Within r2SCAN+rVV10, the reaction Ge-Se + NH3 → Ge-NH2 + H-Se of one molecule with one Ge-Se bond in amorphous GeSe (at one 2.4 Å bond picked as typical, with the attacked Ge bonded to 2 Se and 2 Ge, and the leaving Se to 2 Ge at an angle of 96° to the bond) (remark: a learned potential made the glass; other bonds change too) is found to have a zero-point energy correction to the pre-reaction complex energy (relative to the free gas and the empty glass) of 0.10 eV.